DFT results

At the r2SCAN+rVV10 level, tin monoxide (space group No. 31) shows a ΔE<sub>f</sub> of -1.33 eV per atom. Measurements on SnO (P4/nmm) find a formation enthalpy of -285.8 kJ/mol (298 K).
At the HSEsol level, Li1 Mo1 O2 (space group No. 2) shows a ΔE<sub>f</sub> of -2.05 eV per atom.
According to r2SCAN, Ba2 Cu1 O6 Re1 (space group No. 44) (spin-restricted) has a ΔE<sub>f</sub> of -2.25 eV per atom.
According to r2SCAN, Co1 H5 Li1 Y1 (space group No. 129) has a ΔE<sub>f</sub> of -0.43 eV per atom.